formula	symmetry	case	functional	remark	result
amorphous WO3 with 4.1 OH per nm² (a model of tungsten's native oxide), carrying the product of O-H* + MoO2Cl2 → O-MoO2Cl* + HCl	-	reaction MoO2Cl* + H2 → MoHO2* + HCl, 1.46 nm² cell, gas at 10 Pa	transition-state theory on HSE06-D3(BJ)//r²SCAN+rVV10	not checked against measurements; one patch of a glass that a learned potential made; the precursor's own reaction is doubtful	Arrhenius activation energy of desorption of the gaseous product (250 °C) 0.21 eV; log10 of the rate constant of desorption of the gaseous product in s⁻¹ (250 °C) 12.5
α-Al2O3	R-3c	substitutional In impurity at the Al site, charge -1, spin 1/2, about C3 symmetry, nucleus: Al with 6 O at 1.85 to 1.99 Å, 4.84 Å from the atom with the most spin, mean of 3 alike	r²SCAN on HSE06 geometries	this charge is never the stable one	quadrupole coupling eQVzz/h of ²⁷Al 2.27 MHz; net spin on the atom (in its Voronoi cell) 0.002 electrons
SiF2 adsorbed on hydroxylated m-HfO2(-111), 2.3 terminal + 2.3 bridging OH nm⁻²	-	coverage 0.76 per nm², intact	r²SCAN+rVV10	not checked against measurements	adsorption energy (negative if bound) -2.24 eV
Si–N bond cleavage in Si(NH2)3-N(CH3)SiH3 (a cluster model of SiCN) by OH⁻ in aqueous solution	-	3 further explicit waters, etchant at 1 mol/L, associative path	ωB97M-V/SMD//B3LYP-D4	this method missed its lab check; in ωB97M-V/SMD it lies below a neighboring minimum, so is no barrier from that side	Gibbs energy of the third transition state relative to the separated reactants (H transfer, 25 °C) 55.4 kJ/mol
C-type Y2O3	-	O interstitial, charge -2	r2SCAN meta-GGA	-	Bader charge of O (one atom 0.0 Å from the defect's centre) -1.40 e; Bader charge of Y (mean over 4 atoms 2.2 Å from the defect's centre) 2.21 e; Bader charge of O (mean over 3 atoms 2.6 Å from the defect's centre) -1.44 e; Bader charge of O (mean over 3 atoms 2.7 Å from the defect's centre) -1.45 e; Bader charge of O (mean over 3 atoms 3.7 Å from the defect's centre) -1.47 e; Bader charge of O (mean over 2 atoms 4.1 Å from the defect's centre) -1.47 e
Si0.5Ge0.5(100)-(2×1), with one H on each dimer atom versus amorphous SiO2 with 4.1 OH per nm²	-	initial uptake of Si2H6 with no inhibitor, precursor at 10 Pa	transition-state theory on rev-vdW-DF2//r²SCAN+rVV10 (no better than guessing on published processes)	this method missed its lab check on sticking probabilities; first steps on ideal surfaces, not a film's selectivity; one patch of a glass that a learned potential made; the slab has a lower form; this approach missed its lab check on selectivity	log10 of the uptake rate on H-terminated SiGe over that on SiO2 (400 °C) -2.6; log10 of the uptake rate on H-terminated SiGe over that on SiO2 (500 °C) -2.1; log10 of the uptake rate on H-terminated SiGe over that on SiO2 (600 °C) -1.7
initially bare rutile TiO2(110), after adsorbing 3.5 HCl per nm²	-	1.15 nm² cell	rev-vdW-DF2//r²SCAN+rVV10	a rebuilt layer, which a real surface needn't reach; sensitive to the slab's thickness	shift of the vacuum level from the unmodified surface (against the potential deep in the slab) 0.42 eV
elementary step CH3C(C)CHC* + O* → CH2C(C)CHC* + OH* on Ru(0001)	-	-	rev-vdW-DF2	this method missed its lab check	activation barrier from the separately adsorbed reactants 1.48 eV
Si-terminated ZrSi2(021) with one Si atom in the surface plane replaced by Al	-	axes c < a < b	r²SCAN+rVV10 on rescaled rev-vdW-DF2 geometries	the same calculation in rev-vdW-DF2 missed its lab check on pure metals	substitution energy (Al taken from solid Al, Si returned to solid Si) 0.58 eV; segregation energy (from the like site 5.6 Å deep, negative if this site is favored) 0.03 eV
gaseous SnMeCl3	-	name: trichloro(methyl)tin	ωB97X-D3(BJ)	-	Hirshfeld charge on the Sn atom 0.56 e; Hirshfeld charge on the methyl ligand -0.01 e; Hirshfeld charge on each Cl atom -0.18 e
4H-SiC	-	substitutional Fe impurity at the Si site, 4H polytype, charge +2, spin 1, on the hexagonal site of Si, about C3v symmetry, nucleus: Fe with 4 C at 1.91 Å, part of the defect and with the most spin	r²SCAN on HSE06 geometries	transition-metal guests' couplings missed their lab check; may be spin-contaminated; the orbital term is left out, and may be large	isotropic ⁵⁷Fe hyperfine coupling a -2.91 MHz; axial ⁵⁷Fe hyperfine coupling b (A∥ = a + 2b) 0.05 MHz
otherwise H-terminated Si(001)-(2×1)	-	reaction SnH4(g) → SnH3* + H* (dissociative adsorption) at the two atoms of one dimer (bare Si and bare Si), 2.36 nm² cell	r²SCAN+rVV10	-	Sn-Si distance at the transition state (a bond that the reaction forms) 3.40 Å; H-Si distance at the transition state (a bond that the reaction forms) 1.66 Å; Sn-H distance at the transition state (a bond that the reaction breaks) 1.87 Å; lower bound on the transition state's imaginary frequency 33 cm-1
aqueous cleavage of the Ga-O bond of [Ga(H2O)5-OH2]³⁺ by water	-	3 further explicit waters, in pure water, water exchange	ωB97M-V/C-PCM//B3LYP-D4	this method missed its lab check; continuum solvation is poor at so high a charge	Gibbs energy of the reactant complex relative to the separated reactants (25 °C) -71.5 kJ/mol; Gibbs energy of the transition state relative to the separated reactants (Ga-O breaks, 25 °C) -4.4 kJ/mol; Gibbs energy of the product complex relative to the separated reactants (25 °C) -63.9 kJ/mol
Heusler ZnNi2Ge	-	(001) top surface, current along [110], single crystal with fully diffuse surfaces	r²SCAN + a Boltzmann size-effect model	not checked against measurements; its bulk resistivity comes from a calculation that missed its lab check	square-wire resistivity at 295 K (5 nm wide) 30.0 μΩ cm; square-wire resistivity at 295 K (10 nm wide) 22.1 μΩ cm; square-wire resistivity at 295 K (20 nm wide) 18.0 μΩ cm
Ti substituting for Al at the Σ5 (310)[001] symmetric tilt grain boundary in RuAl with the CsCl structure	-	one solute atom per 0.84 nm²	RPBE	not checked against measurements	segregation energy from a substitutional site in bulk RuAl (negative if bound) (most stable site) 0.10 eV
elementary step Ir(C2H5)F5* + H* → IrF5* + C2H6* on Ir(111)	-	-	RPBE//rev-vdW-DF2	the saddle is only one stage's, and another may be higher; DFT didn't follow the whole path; further bonds break past the saddle	activation barrier from the separately adsorbed reactants 1.31 eV